First-principles data

DFT (PBEsol) predicts that KLiTaNbO6 (space group R3) (m/n superlattice, m = 2, n = 2) (remark: doubtful: the result may have an error that comes from the set-up or the analysis) has an average electron effective mass of 0.94 m₀.
DFT (PBE) gives BaSrZrSnO6 (space group P4mm) (1 + 1 superlattice) an average electron effective mass of 0.31 m₀.
DFT (LDA) gives InScGaAlO6 (space group R3) (1 + 1 superlattice) an average electron effective mass of 0.35 m₀.
DFT (PBE) predicts that Al2Ga2P3As (space group Pm) (m/n superlattice, m = 2, n = 2) has an average electron effective mass of 0.33 m₀.
DFT (PBEsol) predicts that ZnCdC2O6 (space group R-3) (m/n superlattice, m = 1, n = 1) has an average electron effective mass of 0.72 m₀.
DFT (PBE) gives K2SeBr3Cl3 (space group R3m) (m/n superlattice, m = 1, n = 1) (remark: doubtful) an average electron effective mass of 0.50 m₀.
DFT (PBE) predicts that CdZnSe2 (space group P-4m2) has an average electron effective mass of 0.07 m₀.
DFT (r2SCAN) predicts that InGaS2 (space group Pmn21) has an average electron effective mass of 0.28 m₀.
SCAN gives TaNbN2 (space group Imm2) (m/n superlattice, m = 1, n = 1) an average electron effective mass of 0.48 m₀.
DFT (PBEsol) gives Pb3CdSe2S2 (space group R-3m) (m/n superlattice, m = 4, n = 4) (remark: doubtful) an average electron effective mass of 0.15 m₀.
DFT (r2SCAN) gives NaBiTe2 (space group I4_1/amd) an average electron effective mass of 0.07 m₀.
DFT (PBEsol) gives HgZnSeS (space group P3m1) (remark: doubtful: the gap is so narrow that the bands may be inverted) an average electron effective mass of 0.03 m₀.
revTPSS gives Ba2Sr2TeSe3 (space group P4/mmm) (m/n superlattice, m = 1, n = 1) an average electron effective mass of 0.39 m₀.
DFT (PBE) gives MgCdZn2O4 (space group P4/mmm) (m/n superlattice, m = 1, n = 1) (remark: doubtful: the gap is so narrow that the bands may be inverted) an average electron effective mass of 0.20 m₀.
DFT (r2SCAN) gives SiGeN2O (space group Cm) (2 + 2 superlattice) an average electron effective mass of 0.45 m₀.
PBEsol+SOC gives Mg2ZnCdTe4 (space group P-4m2) (1 + 1 superlattice) an average electron effective mass of 0.11 m₀.